At the r2SCAN level, LiMg2AlSe4 (space group I-4) shows a formation energy of -1.36 eV per atom.
At the r2SCAN level, GaAl6As5Bi2 (space group R3m) shows a formation energy of -0.37 eV per atom.
According to PET-MAD-S 1.6 (machine-learned potential), HfZrCN (space group I41md) has a formation energy of -1.59 eV per atom.
According to PET-OMAD-S (machine-learned potential), Sn3Ge3Se3STe2 (space group Cm) has a formation energy of -0.28 eV per atom.
According to r2SCAN+SOC, SrMgPdGe2 (space group I-4m2) has a formation energy of -0.64 eV per atom.
At the HSE06+D3(BJ) level, InGaTe3 (space group P2_1/m) shows a formation energy of -0.26 eV per atom.
According to r2SCAN-L, ZrTaTi2Ge2 (space group P4mm) has a formation energy of -0.56 eV per atom.
According to PBEsol+D3(BJ), SrMg6Al2 (space group P4/mmm) has a formation energy of -0.05 eV per atom.
According to optB88-vdW, Ca6CuAu2Bi3 (space group Immm) has a formation energy of -0.82 eV per atom.
At the HSE06 level, Na4Zr2Se3S3 (space group Cm) shows a formation energy of -1.47 eV per atom.
According to HSE06, Ba2PtAgN (space group P4/mmm) has a formation energy of -0.47 eV per atom.
According to HSE06, NbTiMo4 (space group Cmm2) has a formation energy of -0.04 eV per atom.
At the MS-PBEl level, BaRh2GaAs (space group I4mm) (remark: doubtful: it includes the strain energy of another functional's geometry) shows a formation energy of -0.81 eV per atom.
According to AM05, LiNbO3-type ZnPbO3 (space group R3c) has a formation energy of -1.03 eV per atom.
At the HSE06 level, CrCo3 (space group Pm-3m) (remark: doubtful: it includes the strain energy of another functional's geometry) shows a formation energy of 1.02 eV per atom.
According to PBEsol, Zr8Co2NiPt (space group P422) has a formation energy of -0.42 eV per atom.
At the PBEsol level, Y4BiAsO4 (space group Cmmm) shows a formation energy of -2.76 eV per atom.
At the HSE06 level, YPt3B2 (space group P6/mmm) (remark: doubtful: it includes the strain energy of another functional's geometry) shows a formation energy of -0.69 eV per atom.
According to r2SCAN, ErRh2PtB (space group P4/mmm) has a formation energy of -0.97 eV per atom.
According to SevenNet-l3i5 (machine-learned potential), Ba3TiSn2O9 (space group P-3m1) has a formation energy of -2.49 eV per atom.
According to r2SCAN, KCdYF6 (space group P312) has a formation energy of -3.41 eV per atom.
At the optB88-vdW level, CaRhN (space group P4/mmm) shows a formation energy of -0.96 eV per atom.
According to N12, Ga3Bi3Te4Se2 (space group P-1) has a formation energy of -0.20 eV per atom.
At the r2SCAN+D3(BJ)-ATM level, Zr4CN (space group Cmmm) shows a formation energy of -1.08 eV per atom.
At the LDA level, IrRhSn4 (space group P4/mmm) (remark: doubtful: it includes the strain energy of another functional's geometry) shows a formation energy of -0.37 eV per atom.
According to PBEsol+D3(BJ), CuAgGeS2Te (space group Cm) (remark: doubtful: it includes the strain energy of another functional's geometry) has a formation energy of -0.20 eV per atom.
At the HSE06 level, Heusler ZrNi2In shows a formation energy of -0.47 eV per atom.
At the r2SCAN level, Pb3Ge5 (space group Pmm2) shows a formation energy of 0.19 eV per atom.
At the MACE-MPA-0 (machine-learned potential) level, La2AlSi (space group Pmc21) shows a formation energy of -0.59 eV per atom.
According to HSE06, HfPtCuSi2 (space group I-4m2) has a formation energy of -0.74 eV per atom.
According to r2SCAN+rVV10, CsKTe (space group P4_2/mmc) (remark: doubtful: it includes the strain energy of another functional's geometry) has a formation energy of -1.18 eV per atom.
According to r2SCAN+D4, AgZnAlS3 (space group Cm) (remark: doubtful: it includes the strain energy of another functional's geometry) has a formation energy of -0.95 eV per atom.